Simulation summary

When Sr16Co7PdMo8O48 (P-1) is calculated with r2SCAN+U (remark: the magnetic order is undecided), the largest atomic magnetic moment is 2.62 μ_B, the saturation magnetic polarisation Js is 0.10 T and the lowest energy among non-FM spin configurations, referenced to FM is -6 meV per magnetic atom.